DFT results

- InGaZnO4 in the amorphous state, Ga atom (bonded to 4 O; 3.99 Å from the defect) at interstitial H (charge -1; as a hydroxyl; nearest metals Zn at 2.4 Å, Ga at 2.5 Å, Ga at 2.5 Å, In at 2.7 Å and Zn at 3.2 Å): LAK on r²SCAN geometries (remark: such values missed their lab check; a learned potential made the glass; metals trap two of the electrons, and in HSE06 such forms are almost never as stable as charge +1; includes a lasting rearrangement of the glass) quadrupole coupling C_Q of ⁷¹Ga 13.2 MHz
- H3O⁺-assisted hydrolysis of Si(OH)2F–OSiH3 (a cluster mimicking SiO2) at the Si–O bond in water, 3 added explicit waters, c(etchant) = 1 mol/L, along the associative path: PBE0-D3(BJ)/SMD//B3LYP-D4 (remark: this method missed its lab check; in ωB97M-V/SMD it lies below a neighboring minimum, so is no barrier from that side; probably too high, as the hydronium must stay beside the bond) Gibbs energy of the first transition state relative to the separated reactants (Si-O forms, 25 °C) 59.8 kJ/mol
- scission of surface-bound CHNC into surface-bound CH and CN on Mo(111): rev-vdW-DF2 (remark: this method missed its lab check) activation barrier from the adsorbed reactant 0.66 eV
- amorphous HfO2 surface bearing 6.7 OH groups per nm², reaction O-H* + Ru(EtCp)2 → O-Ru(EtCp)* + EtCpH (Ru(EtCp)2 = bis(ethylcyclopentadienyl)ruthenium), surface cell area 1.19 nm²: optB88-vdW//r²SCAN+rVV10 (remark: r2SCAN+rVV10 missed its lab check on barriers; one patch of a glass that a learned potential made) transition-state energy (relative to the separated reactants) 0.40 eV
- removal of one neutral hydrogen atom from gaseous RuHF⁻ to leave RuF⁻: ωB97M-V//ωB97X-D3(BJ) (remark: not checked against measurements) dissociation energy at 0 K 3.39 eV
- hydroxylated monoclinic ZrO2(-111), with 4.5 bridging OH per nm², reaction C3H9OSi* + H* → C3H10OSi at a full inhibitor layer of (dimethylamino)trimethylsilane (bound by SiMe3(NMe2) + H* → SiC3H9* + C2H7N; 3.0 per nm²), 1.33 nm² cell: rev-vdW-DF2//r²SCAN+rVV10 (remark: r2SCAN+rVV10 missed its lab check on layers' densities and losses) activation barrier 0.47 eV, reaction energy (to the adsorbed products) 0.46 eV, reaction energy (to the separated products) 1.71 eV, desorption energy of the gaseous product 1.25 eV
- gas-phase dissociation Zr(OiPr)3 → Zr(OiPr)2 + OiPr: ωB97M-V//ωB97X-D3(BJ) (remark: not checked against measurements; a ground state's spin is unsure; spin-contaminated) bond dissociation energy at 0 K 5.19 eV
- layered hexagonal (held flat) GaN with Mg on 33.3% of the cation sites and Nb on 16.7% of the cation sites, stress-free, one quasi-random Ga24Mg16Nb8N48 cell: r²SCAN+rVV10 mean Bader charge of Ga 1.69 e, mean Bader charge of Nb 2.39 e, mean Bader charge of Mg 1.71 e, mean Bader charge of N -1.81 e